Calculated properties

| Crystal | Symmetry | System | Method | Remark | Result |
|---|---|---|---|---|---|
| monoclinic zirconium(IV) oxide | P21/c, no. 14 | vacancy on the O sublattice next to interstitial H (V_O–H_i) | PBE0 | the atom fills the vacancy | transition level above valence band (+3/+1) 2.79 eV; transition level above valence band (+1/0) 5.27 eV; transition level above valence band (0/-1) 5.42 eV |
| monoclinic GaAl2N3 | Cc, no. 9 | vacancy on the Al sublattice (V_Al), site 4a at 0 0.25 0.5 | HSE06 hybrid DFT | - | transition level above valence band (-2/-3) 3.10 eV; transition level below conduction band (-2/-3) 1.46 eV |
| NaCl-type lanthanum monophosphide | - | interstitial Li (Li_i) | HSE06 hybrid DFT | - | transition level above valence band (+1/0) 0.13 eV; transition level below conduction band (+1/0) 0.00 eV |
| monoclinic palladium(II) selenate | C2/c, no. 15 | substitutional F impurity at the O site (F_O), site 8f at 0.18 0.08 0.78 | DD-RSH-CAM | further charges may be stable | transition level above valence band (0/-1) 2.47 eV; transition level below conduction band (0/-1) 3.11 eV |